Calculated properties

C20H30Se in C2 by r2SCAN+rVV10 → number of electrons in occupied 2p states per C atom 3.2, number of electrons in occupied 1s states per H atom 0.7, occupied H 1s band centre relative to the VBM -5.17 eV, number of electrons in occupied 4p states per Se atom 4.1, occupied Se 4p band centre relative to the VBM -1.78 eV
LiSb3O4I2 in No. 38 by r2SCAN + spin-orbit coupling → valence-band spin splitting Δ_v 8 meV, spin splitting of the conduction band 150 meV, spin-splitting parameter α of the conduction band 1.7 eV Å
CaCeCuS4 in No. 11 by r2SCAN meta-GGA → total magnetic moment per atom 0.0 μB/atom
Ru2TeSe3 in Pm, 99Ru Mössbauer spectrum by r2SCAN+rVV10 → mean IS (vs. metallic Ru) -0.46 mm/s
HoCuS2 in No. 62 by r2SCAN meta-GGA (remark: 4f levels left out) → rate of change of the band gap with pressure -16.1 meV/GPa, calculated volumetric deformation potential of the energy gap 1.28 eV, calculated logarithmic volume derivative of the minimum direct bandgap 0.44 eV, bulk modulus of elasticity 79.5 GPa
C2H8Mn2N2Se2 in No. 61 by HSE06 hybrid DFT → calculated VBM–CBM gap 3.8 eV
Ba8Zr3Sb4O24 in No. 139, Mössbauer signal from 121Sb nuclei by r2SCAN meta-GGA → mean isomer shift δ with respect to InSb 7.68 mm/s
AuV2O6 in No. 2 by r2SCAN+U → mean local plus induced spin moment per Au atom 1 μ_B